Computed values

We ran r²SCAN on copper monoiodide (CuI) (F-43m, no. 216) ([110] tensile deformation with full transverse and shear relaxation) and found that its stiffness of the softest long-wavelength acoustic wave (at 10% tensile strain) is 6.8 GPa and its stiffness of the softest long-wavelength acoustic wave (at 15% tensile strain) is 3.8 GPa.

We ran HSE on an iridium-on-aluminum substitution in alpha-aluminum(III) oxide (charge -1, spin 1/2, about C1 symmetry, nucleus: O with 4 Al at 1.80 to 2.02 Å, 4.3 Å from the atom with the most spin) and found that its isotropic ¹⁷O hyperfine coupling a is -5.71 MHz, its axial ¹⁷O hyperfine coupling b (A∥ = a + 2b) is -0.71 MHz, its net spin on the atom (in its Voronoi cell) is 0.004 electrons, its net s spin on the atom (in its PAW sphere) is 0.001 electrons and its net p spin on the atom (in its PAW sphere) is 0.003 electrons.

We ran RPBE on r²SCAN geometries on gallium impurity atoms dissolved in aluminium (Al) (Fm-3m, no. 225) (remark: the same calculation in r2SCAN missed its lab check on differences between solutes) and found that its equilibrium activation energy of diffusion by vacancies, from its most stable site is 1.08 eV.

We ran TASK on a Ga DB (N_3 back-bonds) with added F, Si3N4 on polar Al0.25Ga0.75N, near-interface (within Al0.25Ga0.75N at 0.6 Å from interface 1, formed by Si3N4 and the metal-polar (0001) surface of Al0.25Ga0.75N) (remark: one site in one model; shallow levels aren't counted; a lower structure may be missing; the passivant also bonds to other atoms; the carrier is trapped on other atoms nearby) and found that its stable charge with the Fermi level at the VBM of Al0.25Ga0.75N is 1 e and its stable charge with the Fermi level at the CBM of Al0.25Ga0.75N is 0.00 e.

We ran DD-r²SCAN on a fluorine-on-nitrogen substitution adjacent to a beryllium-on-gallium substitution in gallium mononitride (GaN) (ground-state configuration in each charge state) (remark: not checked against measurements) and found that its transition level above valence band (+1/-1) is 3.34 eV, its pressure coefficient of the transition level's height above the valence band (+1/-1) is -2 meV/GPa and its pressure coefficient of the transition level's depth below the conduction band (+1/-1) is 40 meV/GPa.

When the intermediate in the aqueous oxidation of the Si-Si bond of SiH-Si at a corner of a ten-atom cage cut from silicon and capped with H, as on a (111) face (a cluster model of silicon) by H2O2 with NH3 (3 further explicit waters, etchant at 1 mol/L, its parts already together, multistep oxidation; at this point: with the bond whole) is calculated with B3LYP-D4/C-PCM, the Si-Si distance (bond to the leaving group) is 2.367 Å.

When the ligand transfer Cl* + H(Me2amd) → Me2amd* + HCl (Me2amd = N,N'-dimethylacetamidinate), which hands Me2amd to a top Co atom (originally bonded to 5 Cl) on CoCl2(10-14) (A = 1.49 nm² per surface cell) is calculated with r²SCAN+rVV10 (remark: the saddle may be that of another motion), the N-Co distance at the transition state (a bond that the reaction forms) is 1.99 Å, the H-Cl distance at the transition state (a bond that the reaction forms) is 1.29 Å, the H-N distance at the transition state (a bond that the reaction breaks) is 2.36 Å, the Cl-Co distance at the transition state (a bond that the reaction breaks) is 2.63 Å and the lower bound on the transition state's imaginary frequency is 108 cm-1.

We ran HISS on a regular Si-O bond near the interface of HfO2/SiO2 on Si(110) (1.0 Å into the amorphous SiO2 from interface 1, the upper (110) face of Si against SiO2, total charge 0, reaction: among the atoms of Si-O + HF, a step that breaks O-H and F-H and forms O-H, Si-F, O-Hf and Si-F) (remark: one path at one site in one model; an end point may not be fully relaxed; not checked against measurements) and found that its reaction energy (final less initial state) is 0.53 eV.

We ran LAK on r²SCAN geometries on ZnTe (F-43m) with Al on 3.12% of the Zn sites (5.6×10²⁰ cm⁻³) (periodic array of neutral dopants, at the undoped r2SCAN+rVV10 lattice, no spin-orbit coupling) (remark: not checked against measurements) and found that its shift on doping of the lowest level into which the conduction band edge splits is -0.086 eV, its spectral weight of the lowest level into which the conduction band edge splits is 87 %, its shift on doping of the second-lowest level into which the conduction band edge splits is 0.131 eV and its spectral weight of the second-lowest level into which the conduction band edge splits is 12 %.

When inward diffusion of N at the Rh(100) surface (the most weakly bound atom of an adsorbed layer of 10.4 N atoms/nm² (6 per cell), with the others left on the surface, from its most stable site up to 2.15 Å deep to that 2.15 to 4.3 Å deep) is calculated with BEEF-vdW + harmonic transition-state theory on rescaled rev-vdW-DF2 geometries and vibrations (remark: not checked against measurements; a whole plane shifted sideways, so it may depend on the slab's size; metastable, as a structure with one of the layer's atoms under the surface lies lower), the log10 of the rate constant in s⁻¹ (200 °C) is 4.9, the log10 of the rate constant in s⁻¹ (300 °C) is 6.4 and the log10 of the rate constant in s⁻¹ (400 °C) is 7.4.

We ran r²SCAN+rVV10//rev-vdW-DF2 on SiH2Cl2 adsorbed on Si-terminated MnP-type RhSi(011) (axes b < a < c) precovered with 4.4 PF3 per nm² (lateral cell area: 1.58 nm²) (remark: the same calculation in rev-vdW-DF2 missed its lab check on clean surfaces; an adsorbed state may be short-lived) and found that its change in adsorption energy from the clean surface (positive if weaker) is 0.18 eV.

When the reaction SiF3N(CH3)2* → SiF2N(CH3)2* + F* on Ni/Si-terminated NiSi(010) (axes b < a < c) is calculated with RPBE//rev-vdW-DF2, the energy of the transition state relative to the gas-phase reactant is 1.23 eV.